DFT results

Task: estimate the rev-vdW-DF2 result for Al(acac)(CH3)2/Mo(321) (acac: acetylacetonate) (remark: some starts fell apart, so it may be short-lived).
Answer: shortest bond from adsorbate Al to surface Mo 2.78 Å, shortest bond from adsorbate C to surface Mo 2.29 Å, shortest bond from adsorbate O to surface Mo 2.07 Å, longest Al-C bond length within the adsorbate 2.20 Å, longest C-C bond length within the adsorbate 1.51 Å and longest C-O bond length within the adsorbate 1.41 Å